| crystal | symmetry | theory | result | expt. |
|---|---|---|---|---|
| Fe2N | P-3m1 | DFT-r2SCAN | ρ 6.80 g/cm^3; energy relative to competing phases 87 meV atom⁻¹; atomisation energy per atom 4.72 eV atom⁻¹; DOS(E_F) 0.32 per eV per atom | Fe2N (phase not stated): density = 7.08 g/cm³ (X-ray density) |
| RhLaGeSi | Cmcm | DFT-r2SCAN | ρ 7.14 g/cm^3; energy relative to competing phases -8 meV atom⁻¹; atomisation energy per atom 5.48 eV atom⁻¹; DOS(E_F) 0.44 per eV per atom | - |
| In2CaTe | I4/mmm | DFT-PBEsol | ρ 5.95 g/cm^3; DOS(E_F) 0.37 per eV per atom | - |
| PbPt2O4 | Pnma | DFT-r2SCAN | ρ 10.58 g/cm^3; energy relative to competing phases 120 meV atom⁻¹; atomisation energy per atom 4.39 eV atom⁻¹ | - |
| Ti3CN2 | P6_3/mmc | DFT-r2SCAN | ρ 5.16 g/cm^3; energy relative to competing phases 129 meV atom⁻¹; atomisation energy per atom 6.74 eV atom⁻¹; DOS(E_F) 0.32 per eV per atom | - |
| GaSbO3 | Pc | DFT-r2SCAN | ρ 5.51 g/cm^3; energy relative to competing phases 60 meV atom⁻¹; atomisation energy per atom 4.47 eV atom⁻¹ | - |
| RhAgH2 | R-3m | DFT-r2SCAN | ρ 9.51 g/cm^3; atomisation energy per atom 3.25 eV atom⁻¹; DOS(E_F) 0.24 per eV per atom | - |
| GaBe2CuSe4 | I-4 | DFT-r2SCAN | ρ 5.02 g/cm^3; energy relative to competing phases 18 meV atom⁻¹; atomisation energy per atom 3.79 eV atom⁻¹ | - |